| Crystal | Symmetry | Case | Theory | Remark | m_e* [m_e] |
|---|---|---|---|---|---|
| B₂NP | P3m1, #156 | under biaxial strain of +1.5% in the (0001) plane | r2SCAN | doubtful | 0.47 |
| ordered Ga₀.₅Al₀.₅P | P4̄m2, #115 | under biaxial strain of +3.6% in the (110) plane, other dimensions fixed | LDA | doubtful | 0.34 |